Computed values

With rev-vdW-DF2, we obtain for the reaction (CH3)3CNH2* → CH3C(CH2)(CH3)NH2* + H* on Ru(0001) precovered with 2.0 CH2CHCHCH2 per nm² (1.02 nm² cell) (remark: this method missed its lab check on clean surfaces' barriers; any barrier to entering the layer is left out) an energy of the transition state relative to the gas-phase reactant of -0.30 eV. With RPBE//rev-vdW-DF2, we obtain for *MoCl<sub>5</sub> → *MoCl<sub>4</sub> + *Cl on CH<sub>3</sub>*-precovered Mo(321), 7.2 CH<sub>3</sub>* nm⁻² (supercell area of 1.11 nm²) (remark: the layer rearranges into a higher form than its reference, and a lower one may exist; the search may have missed a lower arrangement of the layer) an energy of the transition state relative to the gas-phase reactant of 0.92 eV.